First-principles data

CsZnBr3 [P63/mmc] by GGA-PBE → mean electron mass 0.34 electron masses
ordered AlIn0.5Ga0.5O3 [R3] by GGA-PBEsol → elastic Debye temperature 677.0 K
SnSeS [Imma] by PET-OMat-S (machine-learned potential) → energy of formation -0.36 eV per atom
FeCoB2 [I-4m2], (100) surface, 7.3 Å film by r2SCAN meta-GGA → net moment 0.58 μB per atom
ordered Sb2S1.5Te1.5 [Cm], atomically thin sheet, 3L by r2SCAN+D4 (remark: doubtful) → electron affinity 5.64 eV
TaTiSi4 [F222], neutral titanium vacancy, 36-atom simulation cell by GGA-PBE → density of states within about 0.4 eV of the Fermi level 0.303 states/eV per atom
MgZn5S3Te3 [Pm], neutral Te vacancy (site 2 of 3), 24-atom cell by r2SCAN meta-GGA → mean outward shift of the defect site's first shell of neighbours -0.082 Å, largest shift of a host atom 0.818 Å
Mg2Ge3O8 [C2/m] by rigid-ion Morse (force field) (remark: without LO-TO splitting) → top optical phonon 900 cm⁻¹